Crystal & Symmetry & System & Theory & Remark & Result \\
\hline
Sc4HfN5 & Immm & B substituting for N (site 3 of 3), 20% B & r²SCAN & - & mean density of states in a window of roughly ±0.4 eV centred on E$_{F}$ 0.272 states/eV per atom \\
Y3Mn2Ge7 & P2/m & neutral Ge-on-Mn antisite, 24-atom cell & HSE06 & - & mean density of states in a window of roughly ±0.4 eV centred on E$_{F}$ 0.385 states/eV per atom \\
Ti$_{3}$IrCo$_{2}$ & P$\bar{3}$m1, No. 164 & - & HSEsol & - & mean density of states in a window of roughly ±0.4 eV centred on E$_{F}$ 0.385 states/eV per atom; spin polarization ratio near the Fermi energy 61.22 %; largest on-site spin moment 1.809 μ_B \\
Co$_{2}$Ni$_{3}$Si$_{10}$ & I4/mmm, No. 139 & Sb replacing Si ($\mathrm{Sb_{Si}}$) (site 3 of 3), 5% Sb-doped & r²SCAN+rVV10+SOC & - & mean density of states in a window of roughly ±0.4 eV centred on E$_{F}$ 0.170 states/eV per atom \\
PdSeS & P3m1, No. 156 & P replacing S ($\mathrm{P_{S}}$), 1-in-9 replacement & rev-vdW-DF2 & - & mean density of states in a window of roughly ±0.4 eV centred on E$_{F}$ 0.380 states/eV per atom \\
Sc$_{3}$MoN$_{4}$ & P2/c, No. 13 & - & mBEEF & - & mean density of states in a window of roughly ±0.4 eV centred on E$_{F}$ 0.184 states/eV per atom \\
Ba2YZrO6 & C2/m & - & PBEsol & - & mean density of states in a window of roughly ±0.4 eV centred on E$_{F}$ 0.930 states/eV per atom \\
YbPdTl & P31m & Hf substituting for Yb, 1 in 9 & SOGGA & doubtful & mean density of states in a window of roughly ±0.4 eV centred on E$_{F}$ 0.477 states/eV per atom \\